DFT results

crystal, case, functional, remark, static dielectric constant perpendicular to c at fixed strain, ε_33^S (static)
Ti-doped wurtzite Zn0.67Mg0.33O with Ti on 4.17% of cation sites and charge-compensating vacancies on 4.17% of cation sites, "zero external stress, random alloy modelled by one Zn28Mg16Ti2O48 SQS", DFT (LDA), not checked against measurements, 7.72, 14.45
"wurtzite GaN alloyed with Ca and Nb at 8.33% and 4.17% of the cation sites, respectively", "zero external stress, random alloy modelled by one Ga42Ca4Nb2N48 SQS", DFT-PBEsol, not checked against measurements, 11.02, 12.34
Ce-doped wurtzite ZnO with Ce on 2.08% of cation sites and charge-compensating vacancies on 2.08% of cation sites, "zero external stress, random alloy modelled by one Zn46CeO48 SQS", DFT (LDA), not checked against measurements, 11.16, 10.78